Computed values

r²SCAN run on tetragonal LaPdPtGa2 in P4/nmm finished: computed electronic band gap Eg with SOC included = 0.00 eV
r²SCAN run on orthorhombic TaVMo2B4 in Amm2 finished: computed electronic band gap Eg with SOC included = 0.00 eV
r²SCAN run on monoclinic Ca3PaPu2N6 in C2/m finished: computed electronic band gap Eg with SOC included = 0.00 eV
r²SCAN run on trigonal Sr3PaTi2O9 in P-3m1 finished: computed electronic band gap Eg with SOC included = 0.00 eV